Y$_{2}$PdAg [Fm$\bar{3}$m]
functional: GGA-PBEsol
cell volume per atom: 21.8 Å³ per atom

Sc4BC [P-4m2], 2 + 2 superlattice
functional: r²SCAN
cell volume per atom: 19.0 Å³ per atom

PdRu [P$\bar{6}$m2], 1/1 superlattice
functional: GGA-PBEsol
cell volume per atom: 13.9 Å³ per atom

Hf$_{2}$Cu$_{2}$SnSiP$_{2}$ [P$\bar{4}$m2]
functional: r²SCAN
cell volume per atom: 16.0 Å³ per atom

CrMoAs$_{4}$ [P$\bar{3}$m1], 2/2 superlattice
functional: GGA-PBEsol
cell volume per atom: 17.7 Å³ per atom

Au$_{2}$In$_{3}$ [P$\bar{3}$m1]
functional: PET-MAD-S 1.6 (machine-learned potential)
cell volume per atom: 23.2 Å³ per atom

Ag4InBi [F-43m]
functional: r2SCAN+D3(BJ)-ATM
cell volume per atom: 20.6 Å³ per atom

lutetium monogermanide [Cmcm]
functional: r2SCAN+SOC
cell volume per atom: 20.9 Å³ per atom

Au3InBiSb [Cmmm], 1 + 1 superlattice
functional: r²SCAN
cell volume per atom: 23.9 Å³ per atom

Cu3Au-type PtCu$_{3}$
functional: EAM (force field)
cell volume per atom: 11.8 Å³ per atom

NiZn$_{3}$ [I4/mmm]
functional: GGA-PBEsol
cell volume per atom: 12.5 Å³ per atom

Sc$_{2}$VPO$_{8}$ [I$\bar{4}$m2], 1/1 superlattice
functional: r²SCAN
cell volume per atom: 11.2 Å³ per atom

MoWPt$_{4}$Co$_{2}$ [Amm2], 1/1 superlattice
functional: EAM (force field)
cell volume per atom: 14.5 Å³ per atom

W$_{2}$Pt$_{2}$AlCu [P4mm], 1/1 superlattice
functional: GGA-PBEsol
cell volume per atom: 14.4 Å³ per atom

TaTiIr$_{2}$Rh$_{2}$Zn$_{2}$ [P$\bar{4}$m2], 1/1 superlattice
functional: GGA-PBEsol
cell volume per atom: 14.1 Å³ per atom

ordered Pd$_{2}$Te$_{0.5}$S$_{0.5}$ [P$\bar{6}$m2], 1/1 superlattice
functional: GGA-PBEsol
cell volume per atom: 17.3 Å³ per atom